First-principles data

Compound; Symmetry; Case; Theory; Density of states N(E) averaged over approximately EF ± 0.4 eV [states/eV per atom]; Energy difference ΔE with respect to the unstrained lattice [meV atom⁻¹]; Uniaxial stress (+ tensile, − compressive) [GPa]
InGaAl₁₀N₁₀As₂; No. 1; uniaxially strained by +1% along [100]; PBEsol; 0.066; 0.492; 1.431